Calculated properties

monoclinic ZnGaInO₄ in #10, V_Ga–Hf_In complex, long-range-ordered alloy; r²SCAN (remark: the host may rearrange around Hf_In–v_Ga(+1); Hf_In–v_Ga can rearrange into a lower defect; the host may rearrange around v_Ga(0); v_Ga can rearrange into a lower defect); binding energy (positive if they attract) (Hf_In(+1) + v_Ga(0) → Hf_In–v_Ga(+1)): 0.31 eV